Calculated properties

DFT-LDA gives Cu3Au-type PtNi$_3$ (remark: without LO-TO splitting) a maximum zone-center phonon frequency (no LO-TO splitting) of 275 cm-1. r2SCAN+D3(BJ) predicts that WZrS$_2$Se$_2$ (P3m1) (remark: without LO-TO splitting) has a maximum zone-center phonon frequency (no LO-TO splitting) of 391 cm-1. r²SCAN gives NiSn (Pmmn) (remark: without LO-TO splitting) a maximum zone-center phonon frequency (no LO-TO splitting) of 235 cm-1. PET-OMat-S (machine-learned potential) gives Sc$_3$Zr$_2$TiCo$_6$ (Cmmm) (remark: without LO-TO splitting) a maximum zone-center phonon frequency (no LO-TO splitting) of 281 cm-1. GGA-PBEsol predicts that Hf2RuCu (Fm-3m) (+0.8% uniaxial strain along [110]) (remark: without LO-TO splitting) has a maximum zone-center phonon frequency (no LO-TO splitting) of 163 cm-1. r²SCAN predicts that InGaS$_2$Se (Cm) (remark: without LO-TO splitting) has a maximum zone-center phonon frequency (no LO-TO splitting) of 327 cm-1. r²SCAN gives BaInP (P3m1) (remark: without LO-TO splitting) a maximum zone-center phonon frequency (no LO-TO splitting) of 220 cm-1. CHGNet 0.3.0 (machine-learned potential) predicts that Cr3Si-type Mo$_3$Sn (remark: without LO-TO splitting) has a maximum zone-center phonon frequency (no LO-TO splitting) of 168 cm-1.